Calculated properties

Q: What does DFT-PBE give for intermetallic Ni2CuIn (space group Amm2) (remark: doubtful: it includes the strain energy of another functional's geometry)?
A: The formation energy is -0.04 eV/atom.

Q: What does DFT-PBEsol give for Th2In (space group I4/mcm)?
A: The volume is 29.4 Å³/atom.

Q: What does DFT-PBE give for lanthanum cobalt germanide (La11Co4Ge6) (space group C2/m)?
A: The lattice constant a is 18.73 Å, the lattice constant b is 4.338 Å, the lattice constant c is 14.18 Å and the β of the conventional cell is 105.9 °.

Task: estimate the PBE+U result for strontium calcium chromium oxide (Sr2CaCr2O7) (space group Cmcm).
Answer: largest spin moment on one atom 2.020 μB